Simulation summary

DFT-PBEsol gives NiAs-type titanium arsenide a logarithmically averaged phonon energy ħω_log of 19.9 meV and a λ × mean-squared phonon energy of 197 meV².